Calculations on a Zn atom (bonded to 4 O; 2.33 Å from the defect) at an O vacancy holding one H (charge +1; as H on metal; the missing O was bonded to 1 Ga and 2 Zn; nearest metals Ga at 1.5 Å, Zn at 2.0 Å, Zn at 2.6 Å, Ga at 2.9 Å and Ga at 2.9 Å) in amorphous phase of InGaZnO4 (3 K/ps quench) with LAK on r²SCAN geometries (remark: such values missed their lab check; a learned potential made the glass; includes a lasting rearrangement of the glass) yield a zinc-67 quadrupolar coupling C_Q of 20.6 MHz.